Computed values

r²SCAN with half a core hole run on amorphous phase of In-Ga-Zn-O with 1:4:1 cation stoichiometry, O atom (neighbours Ga at 1.83 Å (which has 4 O), Ga at 1.92 Å (5 O), In at 2.12 Å (6 O); 3.65 Å from the defect) at an O vacancy (charge 0; the missing O was bonded to 1 In and 2 Ga; nearest metals In at 1.2 Å, Ga at 1.6 Å, Ga at 3.2 Å, Ga at 3.3 Å and Ga at 3.4 Å), convolved with a 1 eV broadening function, energies calibrated on the observed peak of ZnO (remark: such values missed their lab check; a learned potential made the glass; includes a lasting rearrangement of the glass) finished: onset energy of the oxygen K-edge NEXAFS spectrum at the 0.25 Mb level = 531.85 eV, O K-edge absorption centroid position in the 528–548 eV window = 539.27 eV, X-ray absorption peak energy Ep (O K edge, 1st of 3 peaks) = 533.6 eV, energy position of oxygen K-edge XANES peak 2 of 3 = 535.8 eV, energy position of peak 3 of 3 in the O K-edge absorption spectrum = 541.0 eV